Computed values

oxygen vacancy (V_O) close to the interface between amorphous Al2O3 and amorphous In3GaZn2O8, 4.2 Å into the amorphous Al2O3 from interface 2, at a site bonded to 3 Al by HSE06 (remark: one site in one model; one charge is only metastable; this method missed its lab check; includes rebonding) → vertical level above valence band of amorphous In3GaZn2O8 (charge 0 to +1) 1.10 eV, relaxation energy after the vertical transition (charge 0 to +1) 2.16 eV, mass-weighted displacement ΔQ between the charge states (+1/0) 9.6 amu^½ Å